compound  symmetry  case  functional  remark  result  experiment
rhombohedral Ga5N2PSb2  R3m  on the lattice of Ga5N2PAs2  DFT-r2SCAN  -  average nearest-neighbor distance 2.130 Å; mean distance between the antimony site and the 4 closest atoms 2.472 Å  -
SrCaPb  Pnma  +1.2% shear strain between [010] and [001]  DFT-r2SCAN  -  electron effective mass 0.26 m0  -
tetragonal CoTa  P4/mmm  on the lattice of TaPd  DFT (LDA)  -  magnetic moment 0.0 μB per atom  -
tetragonal Zr4HfC4O  I4/mmm  -  DFT (LDA)  -  near-Fermi-level density of states (DOS, window half-width ≈ 0.2 eV) 0.192 states/eV per atom  -
AgSbF6  Fm-3m  -  SevenNet-l3i5 (machine-learned potential)  -  incompressibility 18 GPa  -
tetragonal Pd6GaTe  P4/mmm  -  DFT-HSE06  -  calculated bandgap 0.0 eV  -
orthorhombic VTiGe2  Pmm2  -  DFT (LDA)  -  enthalpy of formation -0.4 eV/atom  -
triclinic GaAl5N5As  P1  -1.2% biaxial strain in the (001) plane  DFT-PBEsol  -  mean atomic volume 12 Å3/atom  -
orthorhombic Sn8PtNi  C222  -  DFT (LDA)  -  near-Fermi-level density of states (DOS, window half-width ≈ 0.2 eV) 0.367 states/eV per atom  -
monoclinic CuZn2Y2  C2/m  on the lattice of La2Zn2Cu  vdW-DF-cx+U  -  near-Fermi-level density of states (DOS, window half-width ≈ 0.2 eV) 0.822 states/eV per atom  -
Zn2SiTe4  I-42m  -  MACE-MPA-0 (machine-learned potential)  -  isotropic shear modulus μ (Hill approximation) 15.58 GPa; Young's modulus E in the Hill approximation 39.66 GPa; elastic tensor component C11 46.89 GPa; elastic tensor component C12 17.54 GPa; elastic tensor component C13 24.41 GPa; elastic tensor component C33 36.01 GPa  -
orthorhombic PtLaGeSi  Cmcm  -  DFT-r2SCAN  -  a-axis length 4.356 Å; lattice parameter b 17.22 Å; lattice parameter c 4.341 Å; density 8.864 g/cc; average nearest-neighbor distance 2.668 Å  -
monoclinic Sn2NbSe2S4  C2/m  +0.75% biaxial strain in the (001) plane  r2SCAN+D3(BJ)-ATM  -  mean atomic volume 24 Å3/atom  -
tetragonal BiOBr  -  -  r2SCAN+D3(BJ)  -  calculated bandgap 2.5 eV  band gap 2.75 eV (indirect)
Al4SnSiTe2  I-4  -  PET-OMat-S (machine-learned potential)  -  isotropic shear modulus μ (Hill approximation) 24.38 GPa; Young's modulus E in the Hill approximation 62.17 GPa; elastic tensor component C11 68.62 GPa; elastic tensor component C12 35.19 GPa; elastic tensor component C13 34.21 GPa; elastic tensor component C33 69.78 GPa  -
cubic SnCr4S8  F-43m  spins parallel  DFT (LDA)  -  largest atomic spin magnetic moment 2.525 μB  -
tetragonal In2NiIr2CrTi2  P-4m2  -  DFT-PBEsol  -  near-Fermi-level density of states (DOS, window half-width ≈ 0.2 eV) 0.578 states/eV per atom; spin polarization around the Fermi energy -29.33 %; largest atomic spin magnetic moment 1.747 μB; E_MAE (easy axis > 0) -0.079 meV per atom; MAE density (easy axis if positive) -0.844 MJ/m³; orbital moment m_orb of the most strongly magnetic element 0.035 μB  -
tetragonal VSc2AsO8  I-4  -  rSCAN  -  calculated bandgap 3.0 eV  -
monoclinic FeV10  C2/m  -  DFT-PBEsol  without LO-TO splitting  top zone-centre optical mode 298 cm^-1  -
cubic RuScSr2O6  Fm-3m  -  DFT-r2SCAN  not the ground state  magnetic moment 0.3 μB per atom  -
monoclinic SnZnY2N4  Pm  -  PET-OMAD-S (machine-learned potential)  -  lowest Γ-point phonon frequency excluding acoustic modes (imaginary reported as negative) 58.93 cm^-1  -
rhombohedral Zn2Cd3Se2Te3  R3m  -  Stillinger-Weber (force field)  -  lowest Γ-point phonon frequency excluding acoustic modes (imaginary reported as negative) 34.34 cm^-1  -
hexagonal Al2Ni4TiSc  P-6m2  -  DFT-r2SCAN  -  mean atomic volume 14 Å3/atom  -
MgCdZn2O4  Pm  +1% biaxial strain in the (010) plane  DFT-PBEsol  -  energy relative to the unstrained structure 1.260 meV per atom; mean in-plane stress σ∥ (positive = tensile) 1.702 GPa  -
hexagonal NiY6Ge2  P-62m  +2% biaxial strain in the (10-10) plane, other dimensions held  DFT-r2SCAN  -  near-Fermi-level density of states (DOS, window half-width ≈ 0.2 eV) 1.336 states/eV per atom; energy relative to the unstrained structure 7.997 meV per atom; mean in-plane stress σ∥ (positive = tensile) 2.482 GPa  -
hexagonal PdK2  P6/mmm  -  DFT-HSE06  -  calculated bandgap 0.0 eV  -
tetragonal Al2CdTe4  P-42m  -  DFT-PBEsol  -  electron effective mass 0.25 m0  -
cubic CoNiScGe  F-43m  at 15 GPa  CHGNet 0.3.0 (machine-learned potential)  -  mean atomic volume 12 Å3/atom  -
monoclinic PtVGe  P2_1/m  -  HISS+SOC  -  mean atomic volume 14 Å3/atom  -
Co2CrS4  I-42m  -  DFT (LDA)  -  near-Fermi-level density of states (DOS, window half-width ≈ 0.2 eV) 1.199 states/eV per atom; spin polarization around the Fermi energy 4.33 %; largest atomic spin magnetic moment 0.135 μB  -
BaZn7O8  P3m1  -  DD-r2SCANH  -  calculated bandgap 2.9 eV  -
tetragonal PbLu  I4_1/amd  on the lattice of UPb  DFT-PBEsol  -  near-Fermi-level density of states (DOS, window half-width ≈ 0.2 eV) 0.391 states/eV per atom; ⟨vF⟩ 4.893 10⁵ m/s  -